Computed values

formula & symmetry & case & functional & remark & result \\
\hline
Ti6NO & P-31c & (10-10) surface, 8.9 Å film & LDA & - & average DOS within approximately ±0.2 eV of the Fermi level 0.909 states/eV per atom \\
RaO & - & (11-20)-oriented film, approx. thickness 12 Å, Ba instead of the outermost Ra & HSEsol+SOC & - & IP 2.65 eV \\
Ta4SnC2As & P-6m2 & Hf substituting for Ta (site 1 of 2), 1 in 16 & vdW-DF3-opt2 & - & average DOS within approximately ±0.4 eV of the Fermi level 0.395 states/eV per atom \\
Ag2PtF6 & R-3 & Zn substituting for Ag, 1 in 8 & SCAN+rVV10 & doubtful: it includes the strain energy of another functional's geometry & substitution energy E_sub -0.77 eV \\